Calculated properties

TaAl2W3 (P4/mmm) by OFR2 → density of states within about 0.2 eV of the Fermi level 0.689 states/eV per atom
HgF2 (Pnma), +2% uniaxial strain along [100] by DFT (r2SCAN) → lowest optical phonon at the zone centre (negative if imaginary) 38.53 cm⁻¹
Hf3NbRh2 (P4/mmm) by DFT-PBEsol → volume 17.6 Å³ per atom
Be3MgSeTe3 (R3m), -2.4% uniaxial strain along [0001], other dimensions held by RS-DDH → calculated smallest direct gap 2.710 eV
Fr2CuAgTiS4 (C222), -2% uniaxial strain along [010] by TPSS → calculated smallest direct gap 2.123 eV
SrAuSb (P-6m2), -0.8% uniaxial strain along [11-20] by MACE-MPA-0 (machine-learned potential) → energy relative to the unstrained cell 0.469 meV/atom, uniaxial stress, positive in tension -0.653 GPa
RuPdSi2 (Pmc21) by hybrid DFT (HSE06) → volume 13.8 Å³ per atom
BaCaAg2AsP (C2/m) by GW (G0W0 from r²SCAN) → calculated band gap 0.39 eV